[r2SCAN+rVV10] monoclinic CrIrTe4 (C2/m, no. 12): volume = 25.2 Å³/atom
[r2SCAN meta-GGA] rhombohedral Gd6WO12 (R-3, no. 148): volume = 14.1 Å³/atom
[r2SCAN+rVV10] ZnIn2SeTe3 (I-4, no. 82), random mixed crystal: volume = 31.8 Å³/atom
[r2SCAN meta-GGA] rhombohedral Zn4SeS3 (R3m, no. 160): volume = 20.3 Å³/atom